First-principles data

Compound  Space group  Theory  Result
CrNdS3  Pnma  r²SCAN  rms displacement at 298 K (Nd, a) 0.086 Å; rms displacement at 298 K (Nd, b) 0.066 Å; rms displacement at 298 K (Nd, c) 0.080 Å; rms displacement at 298 K (Cr, a) 0.074 Å; rms displacement at 298 K (Cr, b) 0.072 Å; rms displacement at 298 K (Cr, c) 0.070 Å
Cu2HgSnSe3S  Cm  r²SCAN  rms displacement at 298 K (S, a) 0.112 Å; rms displacement at 298 K (S, b) 0.111 Å; rms displacement at 298 K (S, c) 0.107 Å